DFT results

| crystal | method | E − E_initial [eV] |
|---|---|---|
| Si: silicon with 2 Al and 1 As added, and 1 Si removed, in charge state +2, structure 9ae0c6 | PBEsol | -0.82 |